Computed values

H-decorated O vacancy near the interface of amorphous HfO2 on amorphous In2O3, 2.0 Å deep in a-HfO2, measured from interface 1 / TASK (remark: one site in one model; shallow levels aren't counted; the passivant doesn't stay bonded at the defect) / stable defect charge from VBM to CBM of amorphous In2O3: 3 e